Simulation summary

formula & case & functional & remark & result \\
\hline
cubic BN (F-43m) with Mg on 3.12% of the B sites (2.7×10²¹ cm⁻³) & periodic array of neutral dopants, at the undoped r2SCAN lattice, no spin-orbit coupling & TASK on r²SCAN geometries & not checked against measurements; its carriers are neither clearly free nor bound; the valence band edge is ill-defined & shift on doping of the lowest level into which the valence band edge splits (minority spin) -0.685 eV; spectral weight of the lowest level into which the valence band edge splits (minority spin) 24 %; shift on doping of the second-lowest level into which the valence band edge splits (minority spin) 0.328 eV; spectral weight of the second-lowest level into which the valence band edge splits (minority spin) 73 % \\
4H-SiC (P63mc) at a substitutional Be doping level of 7.6×10²⁰/cm³ (1.56% of C lattice sites) & charge-neutral periodic doping, quasicubic site bonded to 4 silicon atoms, cell fixed to the undoped r2SCAN lattice, dopant site symmetry 3m, no spin-orbit interaction & DFT-r2SCAN & not checked against measurements; another form is close in energy, and other methods may prefer it; the valence band edge is ill-defined & shift on doping of the lowest level into which the valence band edge splits (majority spin) -0.131 eV; spectral weight of the lowest level into which the valence band edge splits (majority spin) 71 %; shift on doping of the second-lowest level into which the valence band edge splits (majority spin) 0.591 eV; spectral weight of the second-lowest level into which the valence band edge splits (majority spin) 26 % \\
F-43m InP containing 6.1×10²⁰ cm⁻³ of Sn_P defects (3.12% of P sites) & regular array of uncharged dopant atoms, r2SCAN+rVV10-optimized cell of the undoped host, spin-orbit effects omitted & DFT-r2SCAN & not checked against measurements; its carriers are neither clearly free nor bound; the valence band edge is ill-defined & shift on doping of the lowest level into which the valence band edge splits (minority spin) -0.352 eV; spectral weight of the lowest level into which the valence band edge splits (minority spin) 34 %; shift on doping of the second-lowest level into which the valence band edge splits (minority spin) 0.307 eV; spectral weight of the second-lowest level into which the valence band edge splits (minority spin) 64 % \\
substitutionally Ti-doped Zn2SnO4 (P4122) (12.5% of Zn sites, 3.1×10²¹ cm⁻³) & neutral impurity under periodic boundary conditions, site surrounded by 6 O, cell held at the undoped r2SCAN lattice, without spin-orbit coupling & DFT-r2SCAN & not checked against measurements; the valence band edge is ill-defined & shift on doping of the lowest level into which the valence band edge splits (minority spin) -0.142 eV; spectral weight of the lowest level into which the valence band edge splits (minority spin) 47 %; shift on doping of the second-lowest level into which the valence band edge splits (minority spin) 0.047 eV; spectral weight of the second-lowest level into which the valence band edge splits (minority spin) 26 % \\